Calculated properties

DFT (PBE) predicts that Al₃PAs₂ (space group #119) (-2.25% strain applied along the [100] axis) has a total energy per atom referenced to zero strain of 4.129 meV/atom and an axial stress under uniaxial loading (tensile positive) of -2.627 GPa.
PBE+D3(BJ) gives TiVCl₆ (space group #162) (-0.8% strain applied along the [0001] axis) (remark: doubtful) a total energy per atom referenced to zero strain of 0.505 meV/atom.
PET-MAD-S 1.6 (machine-learned potential) predicts that AlBN₂ (space group #156) (+2% isotropic strain within the (0001) plane) has a total energy per atom referenced to zero strain of 11.34 meV/atom and a ⟨σ_∥⟩ (tension positive) of 10.60 GPa.
DFT (PBE) gives a nanosheet of PbO (under an in-plane biaxial strain of +1.5%) a total energy per atom referenced to zero strain of 2.902 meV/atom and an average in-plane stress (tensile positive) of 0.687 N/m.
DFT-LDA gives a nanosheet of GeSe (under an in-plane biaxial strain of -1.5%) a total energy per atom referenced to zero strain of 4.722 meV/atom and an average in-plane stress (tensile positive) of -1.298 N/m.
DFT (PBE) gives Cs3Sb2I9 (space group P-3m1) (+2.4% biaxial strain in the (0001) plane) a total energy per atom referenced to zero strain of 2.214 meV/atom and a ⟨σ_∥⟩ (tension positive) of 0.288 GPa.
DFT (PBEsol) predicts that WPO₅ (space group #62) (+1% biaxial strain parallel to (001), zero out-of-plane strain) has a total energy per atom referenced to zero strain of 2.781 meV/atom and a ⟨σ_∥⟩ (tension positive) of 3.562 GPa.
PET-MAD-S 1.6 (machine-learned potential) gives cubic LaAlO₃ (+1% isotropic strain within the (001) plane) a total energy per atom referenced to zero strain of 2.505 meV/atom and a ⟨σ_∥⟩ (tension positive) of 3.635 GPa.
DFT (PBE) gives Zn₂Al₅ (space group #12) (+1.5% isotropic strain within the (001) plane) (remark: doubtful) a total energy per atom referenced to zero strain of 2.543 meV/atom.
rigid-ion Morse (force field) predicts that ordered Sn₀.₇₅Ge₀.₂₅O₂ (space group #3) (+2% strain applied along the [010] axis) has a total energy per atom referenced to zero strain of 3.595 meV/atom and an axial stress under uniaxial loading (tensile positive) of 5.110 GPa.
SevenNet-0 (machine-learned potential) predicts that Mg2Zn2TeSe3 (space group Fmm2) (-0.75% biaxial strain in the (001) plane) has a total energy per atom referenced to zero strain of 0.472 meV/atom and a ⟨σ_∥⟩ (tension positive) of -0.379 GPa.
DFT (PBE) predicts that ordered In₀.₅Ga₀.₅P₀.₅As₀.₅ (space group #25) (-1% isotropic strain within the (100) plane) has a total energy per atom referenced to zero strain of 2.105 meV/atom and a ⟨σ_∥⟩ (tension positive) of -1.324 GPa.
rigid-ion Morse (force field) gives argutite (GeO₂) (+1.5% isotropic strain within the (110) plane) a total energy per atom referenced to zero strain of 8.025 meV/atom and a ⟨σ_∥⟩ (tension positive) of 8.881 GPa.
r2SCAN+rVV10 gives ordered Ge₀.₈₇₅Sn₀.₁₂₅ (space group #156) (+3% isotropic strain within the (0001) plane) a total energy per atom referenced to zero strain of 20.71 meV/atom and a ⟨σ_∥⟩ (tension positive) of 4.325 GPa.
PET-MAD-S 1.6 (machine-learned potential) predicts that MoGeSi (space group #62) (+2.4% isotropic strain within the (001) plane) has a total energy per atom referenced to zero strain of 21.59 meV/atom and a ⟨σ_∥⟩ (tension positive) of 9.166 GPa.
SevenNet-l3i5+D3(BJ) (machine-learned potential) predicts that cubic SrTiO₃ (+1.6% strain applied along the [111] axis) has a total energy per atom referenced to zero strain of 2.389 meV/atom and an axial stress under uniaxial loading (tensile positive) of 3.969 GPa.
MACE-MPA-0 (machine-learned potential) predicts that ordered W₀.₇₅Mo₀.₂₅Si₂ (space group #12) (+0.75% strain applied along the [010] axis) has a total energy per atom referenced to zero strain of 1.074 meV/atom and an axial stress under uniaxial loading (tensile positive) of 3.367 GPa.
DFT (PBEsol) predicts that a nanosheet of CdI₂ (under an in-plane biaxial strain of +3%) has a total energy per atom referenced to zero strain of 8.947 meV/atom and an average in-plane stress (tensile positive) of 0.951 N/m.
SevenNet-0 (machine-learned potential) gives In₂Al₄AsPSb₄ (space group #156) (+1.12% [11̄00]/[112̄0] shear strain) a total energy per atom referenced to zero strain of 0.204 meV/atom and a shearing stress of 0.199 GPa.
SevenNet-l3i5 (machine-learned potential) gives β-Ta (space group P42/mnm) (-3% uniaxial strain along [001]) a total energy per atom referenced to zero strain of 6.038 meV/atom and an axial stress under uniaxial loading (tensile positive) of -3.526 GPa.
DFT-LDA predicts that ordered InAs₀.₅Sb₀.₅ (space group #115) (-2.25% isotropic strain within the (100) plane) has a total energy per atom referenced to zero strain of 9.581 meV/atom and a ⟨σ_∥⟩ (tension positive) of -2.274 GPa.
MACE-MPA-0 (machine-learned potential) gives T-phase AgNbO₃ (+2% isotropic strain within the (001) plane) a total energy per atom referenced to zero strain of 9.003 meV/atom and a ⟨σ_∥⟩ (tension positive) of 5.478 GPa.
PET-MAD-S 1.6+D3(BJ) (machine-learned potential) predicts that Bi₂Sb₄Te₉ (space group #164) (-3% isotropic strain within the (0001) plane) has a total energy per atom referenced to zero strain of 12.07 meV/atom and a ⟨σ_∥⟩ (tension positive) of -2.026 GPa.
PET-OMAD-S (machine-learned potential) gives Hf4CN3 (space group Cmmm) (+2% biaxial strain in the (100) plane) a total energy per atom referenced to zero strain of 14.04 meV/atom and a ⟨σ_∥⟩ (tension positive) of 9.383 GPa.
rigid-ion Morse (force field) gives cubic BaTiO₃ (-2.4% strain applied along the [110] axis) a total energy per atom referenced to zero strain of 5.679 meV/atom and an axial stress under uniaxial loading (tensile positive) of -6.022 GPa.
SevenNet-l3i5 (machine-learned potential) gives Nb₆CoCu (space group #200) (+1.6% [001] uniaxial strain, lateral dimensions fixed) a total energy per atom referenced to zero strain of 3.409 meV/atom and an axial stress under uniaxial loading (tensile positive) of 3.999 GPa.
PET-OMat-S (machine-learned potential) predicts that Mg₃Cu₃As₄ (space group #215) (+3% isotropic strain within the (001) plane) has a total energy per atom referenced to zero strain of 8.420 meV/atom and a ⟨σ_∥⟩ (tension positive) of 2.262 GPa.
r2SCAN meta-GGA predicts that NbZr₂O₆ (space group #164) (+3.6% isotropic strain within the (0001) plane) has a total energy per atom referenced to zero strain of 23.34 meV/atom and a ⟨σ_∥⟩ (tension positive) of 9.511 GPa.
rigid-ion Morse (force field) gives Mg₂GeO₄ (space group #164) (-0.8% strain applied along the [112̄0] axis) a total energy per atom referenced to zero strain of 0.213 meV/atom and an axial stress under uniaxial loading (tensile positive) of -0.761 GPa.
PET-MAD-S 1.6 (machine-learned potential) predicts that CsLiCrO4 (space group F-43m) (-3% biaxial strain in the (111) plane) has a total energy per atom referenced to zero strain of 8.330 meV/atom and a ⟨σ_∥⟩ (tension positive) of -2.343 GPa.
SevenNet-0 (machine-learned potential) gives MoSi (space group #198) (+1.2% isotropic strain within the (110) plane) a total energy per atom referenced to zero strain of 2.394 meV/atom and a ⟨σ_∥⟩ (tension positive) of 2.173 GPa.
MACE-MPA-0 (machine-learned potential) gives TiSiO₄ (space group #3) (+2.4% isotropic strain within the (001) plane) a total energy per atom referenced to zero strain of 2.548 meV/atom and a ⟨σ_∥⟩ (tension positive) of 1.130 GPa.